TiN(100) (clean surface), Si atom (in C3H7Cl2Si; bonded to C and 2 Cl, and to Ti of the surface) of reacted Si(nPr)Cl3 (split into C3H7Cl2Si (on Ti) and Cl (on Ti)), coverage = 0.86/nm2; r²SCAN+rVV10 (remark: other products may be lower); Si–C bond length 1.88 Å; shortest Si-Cl bond distance 2.19 Å; distance from Si to its farthest bonded Cl neighbor 2.23 Å; Si–Ti(surf) bond length 2.60 Å; height z (z = 0 at the top heavy atom of the adsorbate-free surface) 2.4 Å
hydroxylated MgO(111) substrate with 13.1 × 10¹⁴ bridging OH groups/cm², Si atom (in C3H9Si; bonded to 3 C, and to O of the surface) of the adsorbed product of the step O-H* + SiMe3(NMe2) → O-SiMe3* + HNMe2, coverage = 1.09/nm2; r²SCAN+rVV10 (remark: the product may have lower forms); Si–C bond length 1.89 Å; Si–O(surf) bond length 1.62 Å; height z (z = 0 at the top heavy atom of the adsorbate-free surface) 1.9 Å
gaseous dichlorodimethylsilane (SiMe2Cl2), Si atom (bonded to 2 C and 2 Cl), isolated molecule; r²SCAN+rVV10; Si–C bond length 1.85 Å; Si–Cl bond length 2.06 Å
α-quartz SiO2(0001) with 9.7 geminal silanols per nm², Si atom (in C3H9Si; bonded to 3 C, and to O of the surface) of the adsorbed product of the step O-H* + SiMe3(NMe2) → O-SiMe3* + HNMe2, coverage 0.70 per nm²; r²SCAN+rVV10 (remark: the product may have lower forms); Si–C bond length 1.86 Å; Si–O(surf) bond length 1.68 Å; height z (z = 0 at the top heavy atom of the adsorbate-free surface) 1.8 Å
clean β-Ga2O3(010) surface, Si atom (in C3H9Si; bonded to 3 C, and to O of the surface) of the adsorbed product of the step SiMe3(NMe2) → SiMe3* + NMe2*, coverage = 0.73/nm2; r²SCAN+rVV10 (remark: the surface is metastable, as it has a lower form; the product may have lower forms); Si–C bond length 1.87 Å; Si–O(surf) bond length 1.69 Å; height z (z = 0 at the top heavy atom of the adsorbate-free surface) 1.8 Å
uncovered (111) face of CoSi2 with a terminal silicon–cobalt–silicon trilayer, Si atom (in CH3Cl2Si; bonded to C and 2 Cl, and to Co of the surface) of reacted SiMeCl3 (split into CH3Cl2Si (on Co and Si) and Cl (on Co and Si)), coverage = 0.91/nm2; r²SCAN+rVV10 (remark: other products may be lower); Si–C bond length 1.86 Å; shortest Si-Cl bond distance 2.10 Å; distance from Si to its farthest bonded Cl neighbor 2.27 Å; Si–Co(surf) bond length 2.23 Å; height z (z = 0 at the top heavy atom of the adsorbate-free surface) 1.8 Å
pristine palladium (111) substrate, Si atom (in C3H9Si; bonded to 3 C, and to Pd of the surface) of the adsorbed product of the step SiMe3(NMe2) → SiMe3* + NMe2*, coverage = 0.95/nm2; r²SCAN+rVV10 (remark: the product may have lower forms); Si–C bond length 1.88 Å; Si–Pd(surf) bond length 2.30 Å; height z (z = 0 at the top heavy atom of the adsorbate-free surface) 2.4 Å
Si0.5Ge0.5(100)-(2×1), with one H on each dimer atom, Si atom (in C3H9Si; bonded to 3 C, and to Si of the surface) of the adsorbed product of the step Si-H* + SiMe3(NMe2) → Si-SiMe3* + HNMe2, coverage 0.82 per nm²; r²SCAN+rVV10 (remark: one random arrangement of the alloy; the product may have lower forms); Si–C bond length 1.87 Å; Si–Si bond length to the surface 2.36 Å; height z (z = 0 at the top heavy atom of the adsorbate-free surface) 2.2 Å